{"compound": "PtPb2 (100) surface", "space_group": "No. 140", "system": "film 7.0 angstroms in thickness", "method": "r²SCAN+SOC", "surface energy [J/m2]": 0.22}
{"compound": "RhSn (10-10) surface", "space_group": "No. 194", "system": "film 10.1 angstroms in thickness", "method": "DFT-r2SCAN", "surface energy [J/m2]": 1.21}